We ran HSE06//r2SCAN+rVV10 on the removal of one surface atom as CO2(g) on (112̄0) face of 4H-SiC, initially bare, after uptake of 14.9 O per square nanometre (surface unit cell of 1.07 nm²) (remark: not checked against measurements; a lower structure may exist; a rebuilt layer, which a real surface needn't reach; an upper bound) and found that its removal energy (at the easiest site found, with any ligands taken from the surface) is 3.75 eV.

We ran ωB97M-V/C-PCM//B3LYP-D4 on the aqueous cleavage of the Si-N bond of Si(OH)3-NHSiH3 (a cluster model of silicon nitride) by HF2⁻ (6 further explicit waters, etchant at 1 mol/L, associative path) (remark: this method missed its lab check) and found that its Gibbs energy of the reactant complex relative to the separated reactants (25 °C) is 20.3 kJ/mol, its Gibbs energy of the first transition state relative to the separated reactants (Si-F forms, 25 °C) is 59.6 kJ/mol, its Gibbs energy of the intermediate relative to the separated reactants (adduct, 25 °C) is 2.5 kJ/mol, its Gibbs energy of the second transition state relative to the separated reactants (Si-N breaks, 25 °C) is 6.5 kJ/mol and its Gibbs energy of the product complex relative to the separated reactants (25 °C) is -25.7 kJ/mol.

We ran r²SCAN on Si diffusion by exchange with a vacancy in cubic Au [Fm3̄m] (substitutional on the Au site, paired with V_Au) (remark: not checked against measurements; too small to resolve in some methods) and found that its migration barrier (in all three dimensions) is 0.03 eV.

When the reaction H2S(g) → S(surface) + H2(g) on ruthenium (101̄0) surface, bare before adsorption, with 13.1 × 10¹⁴ S atoms/cm² adsorbed (surface unit cell of 0.92 nm²) is calculated with r2SCAN+rVV10 (remark: this method missed its lab check; a rebuilt layer, which a real surface needn't reach; r2SCAN+rVV10's magnetism here may be an artefact), the mean reaction energy (from zero up to this coverage) is -1.67 eV.

We ran r2SCAN+rVV10 on FE PbZr₀.₅Ti₀.₅O₃ (tetragonal, P4mm, (001) orientation) contacted on both sides by TiN(001) electrodes shorted together (17 cation planes thick, ending in (Zr,Ti)O2, ordered alloy, rock-salt TiN strained to fit the film, abrupt single-domain model, planes counted from the interface that the polarization points away from) (remark: not checked against measurements; the electrode is strained by up to 5.5%) and found that its out-of-plane polar cation-anion offset in cation plane 13 is 0.32 Å, its out-of-plane polar cation-anion offset in cation plane 14 is 0.42 Å, its out-of-plane polar cation-anion offset in cation plane 15 is 0.27 Å, its out-of-plane polar cation-anion offset in cation plane 16 is 0.38 Å and its out-of-plane polar cation-anion offset in cation plane 17 is 0.11 Å.

We ran r2SCAN with HSE06 band edges on interstitial Pd in Ta3N5 [Cmcm] (remark: a lower state may be missing; less sure for a partly filled d or f shell) and found that its transition level above valence band (+2/0) is 1.32 eV and its transition level below conduction band (+2/0) is 0.95 eV.

We ran HSE06+D3(BJ) on an O vacancy with added N near the interface of amorphous HfO₂ on monolayer MoS₂ (depth in a-HfO₂ = 1.1 Å, relative to interface 1) (remark: one site in one model) and found that its net spin moment (charge state -1) is 0.00 μB, its length of the N atom's shortest bond, to S (charge state -1) is 1.662 Å and its intrinsic atomic orbital (IAO) charge of the N atom (charge state -1) is -0.97 e.

We ran DD-r2SCAN on a defect pair of Al at the Si position and a vacant O site in α-quartz SiO₂ [P3₂21] (net magnetization 0 μB (q = +1), 1 μB (q = 0), metastable geometry for q = 0) (remark: one charge is never the lowest (negative U); such values missed their lab check) and found that its relaxation energy (charge +1, from the geometry of charge 0) is 1.86 eV and its relaxation energy (charge 0, from the geometry of charge +1) is 2.07 eV.

When an O atom (bonded to 1 In and 2 Zn; 3.79 Å from the defect) at interstitial H (charge -1; as H on metal; nearest metals Zn at 1.6 Å, Zn at 1.7 Å, In at 2.9 Å, In at 3.3 Å and Zn at 3.6 Å) in amorphous In-Zn-O with In:Zn = 2:1 is calculated with r²SCAN (remark: such values missed their lab check; a learned potential made the glass; usually not the lowest form at this charge; includes a lasting rearrangement of the glass; the sign means little, as η is near 1), the quadrupole coupling C_Q of ¹⁷O is -2.48 MHz and the field-gradient asymmetry η is 0.90.

When Pt_Si–H near the interface of HfO₂/SiO₂ on Si₀.₇₅Ge₀.₂₅(001) biaxially strained to Si (3.1 Å deep in Si₀.₇₅Ge₀.₂₅, from interface 1 at its top (001) face bordering SiO₂) is calculated with HSE06 (remark: one site in one model; not checked against measurements), the passivation reaction energy (negative if exothermic) exchanging atoms with H2 molecules (Fermi level at mid-gap of Si0.75Ge0.25) is -0.19 eV.

When the surface reaction Al(CH₃CH(CH₂)CH₃)3* -> Al(CH₃CH(CH₂)CH₃)2* + CH₃CH(CH₂)CH₃* on NiAl(110) terminated by both Al and Ni, precovered with 6.1 Cl per nm² (1.64 nm² surface supercell) is calculated with optB88-vdW//rev-vdW-DF2 (remark: the same calculation in rev-vdW-DF2 missed its lab check on clean surfaces' barriers; the saddle has no imaginary mode on a rigid slab; the layer rearranges into a higher form than its reference, and a lower one may exist; the search may have missed a lower arrangement of the layer; the saddle is mainly another motion than the bond's breaking), the energy of the transition state relative to the gas-phase reactant is -0.95 eV.

We ran HISS on a defect pair of Li at the Zn position and Li at the Zn position in monoclinic InGaZnO₄ [P2/m] (cation-ordered structure, total magnetic moment 1 μB for q = -1 and 0 μB for q = -2) (remark: the pair isn't bound at some charges; this method missed its lab check) and found that its transition level above valence band (-1/-2) is 1.84 eV and its transition level below conduction band (-1/-2) is 2.20 eV.

When an O atom (bonded to 4 Zn; 2.89 Å from the defect) at an O vacancy holding two H (charge 0; as two H on metals; the missing O was bonded to 2 Ga and 1 Zn; nearest metals Ga at 1.8 Å, Zn at 2.0 Å, Ga at 2.8 Å, Zn at 3.2 Å and Zn at 3.3 Å) in amorphous Ga-Zn-O with Ga:Zn = 1:5 is calculated with r²SCAN (remark: such values missed their lab check; a learned potential made the glass; includes a lasting rearrangement of the glass; the sign means little, as η is near 1), the quadrupole coupling C_Q of ¹⁷O is 1.10 MHz and the field-gradient asymmetry η is 0.94.

We ran r²SCAN on an O atom (bonded to 2 Ga and 1 Zn; 3.49 Å from the defect) at interstitial H (charge +1; as a hydroxyl; nearest metals Ga at 2.4 Å, Ga at 2.5 Å, Zn at 2.8 Å, Zn at 2.8 Å and Ga at 3.0 Å) in amorphous Ga-Zn oxide (Ga:Zn = 1:1) (remark: such values missed their lab check; a learned potential made the glass) and found that its quadrupole coupling C_Q of ¹⁷O is 5.47 MHz and its field-gradient asymmetry η is 0.23.

We ran PBEsol on the Ni monomer on monolayer WS₂ (remark: the same calculation in r2SCAN+rVV10 missed its lab check on metal adatoms) and found that its adsorption energy from the free atom (negative if bound) is -3.805 eV.

When an interstitial He atom in cubic CoSi [P2₁3] (He at its preferred site, with 2 Co and 1 Si in its coordination shell) is calculated with r²SCAN, the vibrational energy ħω of He in the fixed host (lowest of three modes) is 62 meV, the vibrational energy ħω of He in the fixed host (middle of three modes) is 70 meV and the vibrational energy ħω of He in the fixed host (highest of three modes) is 82 meV.

We ran LAK ΔSCF on r2SCAN geometries on a Ga atom (neighbours O at 1.89, 1.90, 1.96 and 2.02 Å; H at 1.69 Å; nearest metal In at 3.09 Å; 1.69 Å from the defect) at interstitial H (charge -1; as H on metal; nearest metals Ga at 1.7 Å, In at 1.9 Å, Ga at 3.1 Å, Ga at 3.2 Å and In at 3.2 Å) in amorphous In-Ga oxide (In:Ga = 1:2) (remark: not checked against measurements; a learned potential made the glass; usually not the lowest form at this charge; includes a lasting rearrangement of the glass; without the cell's charged background, about 0.2 eV higher per unit of positive charge) and found that its core-level Ga 2p binding-energy shift (relative to its element's mean in the defect-free film) is 0.14 eV.

When an O atom (bonded to 1 In and 2 Ga; 3.26 Å from the defect) at an O vacancy (charge 0; the missing O was bonded to 2 In and 1 Ga; nearest metals Ga at 1.6 Å, In at 2.0 Å, In at 2.6 Å, In at 3.1 Å and In at 3.4 Å) in amorphous In-Ga oxide (In:Ga = 2:1) is calculated with r²SCAN (remark: such values missed their lab check; a learned potential made the glass), the quadrupole coupling C_Q of ¹⁷O is 4.55 MHz and the field-gradient asymmetry η is 0.21.

When interstitial Ni in amorphous In₂O₃ (charge state +3, averaged over the lowest-energy site in each cell) is calculated with r²SCAN (remark: this method missed its lab check; a learned potential made the glass), the distance from Ni to its nearest atom is 1.83 Å.

When cubic BN (F-43m) with C on 1.56% of the B sites (1.3×10²¹ cm⁻³) (periodic array of neutral dopants, at the undoped r2SCAN lattice, site symmetry 3m, no spin-orbit coupling) is calculated with TASK on r2SCAN geometries (remark: not checked against measurements), the shift on doping of the lowest level into which the valence band edge splits (minority spin) is -0.439 eV, the spectral weight of the lowest level into which the valence band edge splits (minority spin) is 13 %, the shift on doping of the second-lowest level into which the valence band edge splits (minority spin) is -0.025 eV, the spectral weight of the second-lowest level into which the valence band edge splits (minority spin) is 66 %, the shift on doping of the third-lowest level into which the valence band edge splits (minority spin) is 0.392 eV and the spectral weight of the third-lowest level into which the valence band edge splits (minority spin) is 20 %.

We ran LDA + Kubo-Greenwood on PBEsol geometries on randomly placed Si vacancies in VSi2 [P6222] (3.2 per 100 lattice sites, or 5% of the Si sites, begun with parallel moments, atoms at rest, averaged over directions, two spin channels in parallel) (remark: spin mixing could raise it; the host has few or slow carriers, so it may be off severalfold) and found that its residual resistivity is 127 μΩ cm and its residual resistivity per defect concentration is 40 μΩ cm per % of sites.

We ran RPBE//r2SCAN+rVV10 on the etch step (*Ge)2GeF2 + H2O(g) → (*Ge)GeF2(OH) + *GeH (H2O breaking the Ge-Ge back bond; once the site has reacted with 1 F2) on Ge(111), with one F on each top Ge atom (1.25 nm² cell) (remark: r2SCAN+rVV10 missed its lab check on barriers; an adsorbed atom starts beneath the surface) and found that its activation barrier (from the adsorbed state) is 1.17 eV, its transition-state energy (relative to the separated reactants) is 1.09 eV and its reverse barrier is 0.43 eV.

We ran HSE06 on a defect pair of Hf at the Ge position and a vacant Ge site in quartz-type GeO₂ (charge -1, spin 1/2, about C1 symmetry, nucleus: Hf with 6 O at 1.97 to 2.57 Å, part of the defect, 2.57 Å from the atom with the most spin) (remark: the isotropic part lacks core polarization) and found that its isotropic ¹⁷⁷Hf hyperfine coupling a is -4.85 MHz and its axial ¹⁷⁷Hf hyperfine coupling b (A∥ = a + 2b) is -0.22 MHz.

We ran LC-ωPBE-D3(BJ)/SMD//B3LYP-D4 on the aqueous cleavage of the Si-H bond of SiH-H on an edge of a ten-atom cage cut from silicon and capped with H, as on a (100) face (a cluster model of silicon) by acid hydrolysis with H3O⁺ (with 3 extra water molecules treated explicitly, 1 mol L⁻¹ etchant, direct pathway involving no adduct) (remark: this method missed its lab check; the change with temperature is unreliable; probably too high, as the hydronium must stay beside the bond) and found that its log10 of the Eyring rate per bond in s⁻¹ (80 °C, 1 mol/L of etchant) is -8.2 and its log10 of the Eyring rate per bond in s⁻¹ (160 °C, 1 mol/L of etchant) is -6.1.